Computed values

Crystal & Space group & System & expt. & Theory & Result \\
\hline
PuGa2 & P6/mmm & - & - & MACE-MPA-0 (machine-learned potential) & cell volume per atom 20.4 Å3/atom \\
VReSe4 & Cm & at 6 GPa & - & r²SCAN+D3(BJ) & theoretical energy band gap 0.00 eV \\
Fe$_2$NiAl$_3$ & P4/mmm, tetragonal & - & - & DFT-LDA & enthalpy of formation -0.52 eV/atom \\
α2-trititanium aluminide & - & (11$\bar{2}$0) biaxial strain, ε = -0.5% & unstrained Ti3Al (P63/mmc): density 4.2 g/cm³; unstrained Ti3Al (α2, D0_19, P63/mmc): a = 5.8 Å & r2SCAN meta-GGA & cell parameter a 5.731 Å; unit-cell edge length c 4.608 Å; ρ 4.303 g/cm3; average nearest-neighbor distance ⟨d$_{NN}$⟩ 2.805 Å; shortest Ti–neighbor distance in the first coordination shell 2.802 Å; longest Ti–neighbour distance in the first coordination sphere 2.964 Å \\
PbB$_2$HfO$_6$ & R$\bar{3}$, rhombohedral & - & - & LAK & direction-averaged hole mass m$_h$ (harmonic mean) 1.873 mₑ \\
B2 plutonium selenide & - & - & - & SevenNet-0 (machine-learned potential) & enthalpy of formation -1.62 eV/atom \\
corundum-type Mg$_4$Ta$_2$O$_9$ & P$\bar{3}$c1, trigonal & +1.5% biaxial strain in (0001), no Poisson relaxation & - & DFT (PBEsol) & electron effective mass m* 0.98 mₑ \\
VIrGe & P$\bar{4}$2m, tetragonal & in the TaIrGe lattice & - & r2SCAN meta-GGA & G$_H$ 61.17 GPa; E$_{VRH}$ 156.2 GPa; C11 191.8 GPa; C12 84.25 GPa; C13 80.39 GPa; C33 177.0 GPa \\